Calculated properties

We ran r2SCAN on CsCd$_2$F$_6$ (space group P$\bar{3}$1m) and found that its spin polarization of the current is -100 %. When Mn5SnO8 (space group C2) is calculated with r²SCAN+U, the elastic constant C$_{46}$ is 0.8 GPa. When CsYbS$_2$ (space group R$\bar{3}$m) is calculated with r²SCAN+rVV10, the centre of gravity of the occupied S 3p states with respect to the Fermi energy is -1.67 eV. We ran r2SCAN on YIr$_2$GaSi (space group P4/nmm) and found that its E$_{form}$ is -1.0 eV/atom. When Ba$_2$Pt$_3$AuBi$_4$ (space group P$\bar{4}$m2) is calculated with r²SCAN+rVV10, the first-neighbor distance r(Pt–Bi) is 2.73 Å, the first-neighbor distance r(Au–Bi) is 2.84 Å and the first-neighbor distance r(Ba–Pt) is 3.59 Å. We ran r2SCAN on EuPt$_4$Ag (space group F$\bar{4}$3m) and found that its Eu 5d contribution to N(E$_F$) in states per eV per Eu atom is 0.47, its Eu 4f contribution to N(E$_F$) in states per eV per Eu atom is 2.02, its Pt 5d contribution to N(E$_F$) in states per eV per Pt atom is 0.60 and its Ag 4d contribution to N(E$_F$) in states per eV per Ag atom is 0.024. We ran r2SCAN on LaPd$_4$As$_3$ (space group P4/mmm) (remark: metallic, and in good metals electrons carry most of the heat) and found that its ratio of bulk modulus to shear modulus is 3.80, its longitudinal elastic wave velocity (v$_l$) is 4.29 km s⁻¹, its speed of sound (transverse waves) is 1.89 km s⁻¹, its average speed of sound is 2.14 km s⁻¹, its Debye temperature (Θ$_D$) is 240 K and its minimum phonon thermal conductivity is 0.64 W m⁻¹ K⁻¹. When Ca$_3$Ni$_4$Zn$_4$ (space group I$\bar{4}$3m) is calculated with r2SCAN, the reflectance at 450 nm is 47 %, the reflectance at 550 nm is 58 %, the reflectance at 633 nm is 60 % and the reflectance at 650 nm is 62 %. We ran r2SCAN on La$_5$Ta$_2$O$_{12}$ (space group C2/m) and found that its elastic constant C$_{11}$ is 240 GPa, its elastic constant C$_{12}$ is 96.0 GPa, its elastic constant C$_{13}$ is 109 GPa, its elastic constant C$_{22}$ is 232 GPa, its elastic constant C$_{23}$ is 95.4 GPa and its elastic constant C$_{33}$ is 208 GPa. We ran r²SCAN+rVV10 on Ge$_2$SbSe$_3$ (space group P2$_1$/m) and found that its elastic constant C$_{46}$ is 8.6 GPa. When Fe$_{13}$Ge$_2$ (space group P$\bar{1}$) is calculated with r2SCAN, the plasma frequency is 4.03 eV, the rms electron group velocity at E$_F$ is 3.82 ×10⁵ m/s, the resistivity–mean free path product (ρλ) is 14.3 ×10⁻¹⁶ Ω m², the minimum unscreened plasma frequency is 3.87 eV, the ħω_p (max) is 4.19 eV and the resistivity–mean free path product along the best axis is 13.2 ×10⁻¹⁶ Ω m². We ran r²SCAN+U on PbMnO$_3$ (space group C2/c) and found that its occupation n_2p per O atom is 4.9 and its occupied O 2p band center relative to the valence band maximum is -2.93 eV. We ran r2SCAN on the Mössbauer signal from 237Np nuclei in Rb$_3$K$_2$NpO$_6$ (space group C2/m) and found that its δ$_{IS}$ (Np, rel. to NpAl$_2$) is -80 mm/s, its Np quadrupole interaction eQV_zz is -7.91 mm/s, its V$_{zz}$ at the Np nucleus is -4.04 ×10²¹ V/m² and its η of the EFG at Np is 0.50. When Sc$_4$Pd$_3$Ge (space group R$\bar{3}$m) is calculated with r2SCAN, the elastic constant C$_{11}$ is 164 GPa, the elastic constant C$_{12}$ is 94.1 GPa, the elastic constant C$_{13}$ is 85.1 GPa, the elastic constant C$_{33}$ is 156 GPa, the elastic constant C$_{44}$ is 30.7 GPa and the elastic constant C$_{14}$ is -11.1 GPa. We ran r2SCAN on UGe2 (space group Cmmm) and found that its U 6d contribution to N(E$_F$) in states per eV per U atom is 0.28, its U 5f contribution to N(E$_F$) in states per eV per U atom is 0.94, its Ge 4s contribution to N(E$_F$) in states per eV per Ge atom is 0.018 and its Ge 4p contribution to N(E$_F$) in states per eV per Ge atom is 0.18. We ran r2SCAN on GdPd$_2$Si (space group Pnma) and found that its magnitude of e²qQ/h at the Pd site is 107 MHz, its highest NQR transition frequency for Pd is 29.4 MHz, its V$_{zz}$ at the Si nucleus is 1.80 ×10²¹ V/m² and its η of the EFG at Si is 0.87. When YRuSn (space group P4/nmm) is calculated with r2SCAN, the Y 4d contribution to N(E$_F$) in states per eV per Y atom is 0.76, the Ru 4d contribution to N(E$_F$) in states per eV per Ru atom is 0.61, the Sn 5s contribution to N(E$_F$) in states per eV per Sn atom is 0.015 and the Sn 5p contribution to N(E$_F$) in states per eV per Sn atom is 0.39. We ran r2SCAN on NiRh$_{14}$Ir (space group Amm2) and found that its Ni 3d contribution to N(E$_F$) in states per eV per Ni atom is 0.98, its Rh 4d contribution to N(E$_F$) in states per eV per Rh atom is 1.21 and its Ir 5d contribution to N(E$_F$) in states per eV per Ir atom is 1.02. We ran r2SCAN on YMo$_6$Se$_4$S$_4$ (space group P1) (remark: metallic, and in good metals electrons carry most of the heat) and found that its ratio of bulk modulus to shear modulus is 2.34, its longitudinal elastic wave velocity (v$_l$) is 4.05 km s⁻¹, its speed of sound (transverse waves) is 2.11 km s⁻¹, its average speed of sound is 2.37 km s⁻¹, its Debye temperature (Θ$_D$) is 260 K and its minimum phonon thermal conductivity is 0.63 W m⁻¹ K⁻¹. We ran r2SCAN on ullmannite-type BiIrTe and found that its electron DOS effective mass is 1.1 mₑ, its effective density of states in the conduction band at 300 K is 3e+19 cm⁻³, its energy separation to the next conduction band is 0.00 eV, its m$_h$* is 0.29 mₑ, its hole DOS mass m$_{dh}$ is 1.7 mₑ and its hole effective density of states (Nv) at 300 K is 5.5e+19 cm⁻³. We ran r²SCAN+U on K$_2$UBrCl$_6$ (space group P1) and found that its valence-band separation E$_{v1}$ − E$_{v2}$ within the VBM spin channel is 0.22 eV and its energy separation between the spin-up and spin-down valence-band maxima is 0.02 eV. When Sr$_2$GeSe$_2$S$_2$ (space group P2$_1$/m) is calculated with r²SCAN+rVV10, the energy above the convex hull is 0.0 meV per atom, the energy of cohesion is 4.38 eV/atom and the mass density is 4.26 g/cm³. We ran r2SCAN on LaMn$_2$C$_2$ (space group Fddd) and found that its E$_{form}$ is -0.2 eV/atom. We ran r2SCAN on Ca$_3$Pt$_8$As (space group R3m) and found that its worst-axis resistivity scaling figure of merit ρ$_0$ × λ is 26.9 ×10⁻¹⁶ Ω m².